(101)-oriented alpha-cristobalite SiO2 with 4.9 Q3 Si-OH surface sites per nm², band of the O-H stretch of OH bonded to Si (one mode per cell) at the reacting site before the step Mg-O-H* + HfCl4 → Mg-O-HfCl3* + HCl (earlier: MgCp2 binds at O-H and loses Cp as CpH, then H2O replaces the grafted group's Cp with OH, releasing CpH), simulation cell of 1.6 nm² by PBEsol (remark: other bonds also changed, which the equation doesn't show) -> average length of the bonds undergoing the stretching vibration 0.977 angstrom